Simulation summary

a-InGaZnO4 at a low density of 5.53 g/cm³, O atom (neighbours Ga at 1.85 Å (which has 4 O), Ga at 1.90 Å (4 O), In at 2.16 Å (6 O)), melt-quench model no. 2, without defects, 1 eV smearing, energy calibration from the experimental ZnO peak position; LAK with a full core hole on r2SCAN geometries (remark: such values missed their lab check; a learned potential made the glass); rising-edge energy at 0.25 Mb in the O K-edge absorption spectrum: 532.59 eV; center of gravity of the O K-edge absorption from 528 to 548 eV: 538.51 eV; location of the 1st of 2 maxima in the O K-edge absorption cross-section: 534.8 eV; position of the 2nd of 2 oxygen K-edge absorption peaks: 544.9 eV